First-principles data

Ir_4 adsorbed on a 2D h-BN monolayer (most favorable lying-down configuration) was studied in r2SCAN+rVV10 (remark: the flat form may be barely stable, or a saddle; the flat form isn't level), where its closest Ir···Ir contact within the cluster equals 2.37 Å, its minimum distance to surface N atoms equals 2.21 Å, its Q_Bader of the cluster equals -0.01 e, its net Hirshfeld spin moment of the cluster equals 3.8 μB and its binding energy of the cluster to the surface, relative to the free cluster in the same frozen geometry (positive if bound) equals 1.92 eV.
Within r2SCAN+rVV10, 2-atom Ir nucleus on a W(110) substrate (most favorable lying-down configuration) is found to have a closest Ir···Ir contact within the cluster of 2.83 Å, a minimum distance to surface W atoms of 2.43 Å, a Q_Bader of the cluster of -1.66 e, a net Hirshfeld spin moment of the cluster of 0.0 μB and a binding energy of the cluster to the surface, relative to the free cluster in the same frozen geometry (positive if bound) of 13.13 eV.
a 3-atom Ir nanocluster on a single-layer 1T-PtSe₂ nanosheet (most favorable lying-down configuration) was studied in r2SCAN+rVV10 (remark: the flat form isn't level), where its closest Ir···Ir contact within the cluster equals 2.42 Å, its minimum distance to surface Se atoms equals 2.30 Å, its Q_Bader of the cluster equals 0.00 e, its net Hirshfeld spin moment of the cluster equals 0.7 μB and its binding energy of the cluster to the surface, relative to the free cluster in the same frozen geometry (positive if bound) equals 5.40 eV.
a cluster of 5 Ir atoms on the bare IrO₂(110) surface (most stable three-dimensional or standing geometry) was studied in r2SCAN+rVV10 (remark: the thin slab distorts), where its closest Ir···Ir contact within the cluster equals 2.43 Å, its minimum distance to surface O atoms equals 1.99 Å, its Q_Bader of the cluster equals 1.58 e, its net Hirshfeld spin moment of the cluster equals 1.9 μB and its binding energy of the cluster to the surface, relative to the free cluster in the same frozen geometry (positive if bound) equals 12.87 eV.
Within r2SCAN+rVV10, a 2-atom Ir cluster on Ru(0001) (lowest flat-lying form) is found to have a closest Ir···Ir contact within the cluster of 2.51 Å, a minimum distance to surface Ru atoms of 2.39 Å, a Q_Bader of the cluster of -0.59 e, a net Hirshfeld spin moment of the cluster of 0.0 μB and a binding energy of the cluster to the surface, relative to the free cluster in the same frozen geometry (positive if bound) of 9.21 eV.
a 3-atom Ir cluster on graphene (lowest flat-lying form) was studied in r2SCAN+rVV10, where its closest Ir···Ir contact within the cluster equals 2.26 Å, its minimum distance to surface C atoms equals 2.16 Å, its Q_Bader of the cluster equals 0.19 e, its net Hirshfeld spin moment of the cluster equals 1.0 μB and its binding energy of the cluster to the surface, relative to the free cluster in the same frozen geometry (positive if bound) equals 1.94 eV.
a cluster of 2 Ir atoms on TiN(111) where the next N layer is replaced in full by NH (most favorable lying-down configuration) was studied in r2SCAN+rVV10 (remark: a lower flat form between the capping groups may have been missed; an idealized termination), where its closest Ir···Ir contact within the cluster equals 2.21 Å, its minimum distance to surface H atoms equals 2.09 Å, its Q_Bader of the cluster equals -0.41 e, its net Hirshfeld spin moment of the cluster equals 3.0 μB and its binding energy of the cluster to the surface, relative to the free cluster in the same frozen geometry (positive if bound) equals 1.28 eV.
Within r2SCAN+rVV10, a 6-atom Ir cluster on bare β-Si3N4(0001) (lowest flat-lying form) (remark: the surface is metastable, as it has a lower form) is found to have a closest Ir···Ir contact within the cluster of 2.43 Å, a minimum distance to surface N atoms of 1.93 Å, a Q_Bader of the cluster of -1.23 e, a net Hirshfeld spin moment of the cluster of 3.5 μB and a binding energy of the cluster to the surface, relative to the free cluster in the same frozen geometry (positive if bound) of 24.51 eV.